Calculated properties

With PET-OMAD-S+D3(BJ) (machine-learned potential), we obtain for In₇N₂PAs₄ (#44) (P = 1.5 GPa) a volume of 22.5 A^3/atom.

Calculations on ordered Cd₀.₈Hg₀.₂Se₀.₂Te₀.₈ (#107) with LDA yield a DOS within ~0.2 eV of E_F of 0.423 states/eV per atom.